First-principles data

Crystal  Case  Method  Remark  Infrared intensity (per cell, field normal to the surface) [km/mol]
OH-terminated amorphous SiO2 (4.1 OH nm⁻²)  band of the O-H stretch of hydrogen-bonded OH bonded to Si (one mode per cell) at the reacting site before the step O-H* + O-HfI3* → (O)2HfI2* + HI (earlier: HfI4 binds at O-H and loses I as HI), A_cell = 1.5 nm²  rev-vdW-DF2  not checked against measurements; one small patch, and a learned potential made the glass  28